First-principles data

Q: What does PET-OMat-S (machine-learned potential) give for monoclinic Zn3Cd2S3Te2 in Cm?
A: The K_0 is 50 GPa.

Q: What does DFT-PBEsol give for cubic Ba4TeO3 in Pm-3m?
A: The K_0 is 49 GPa.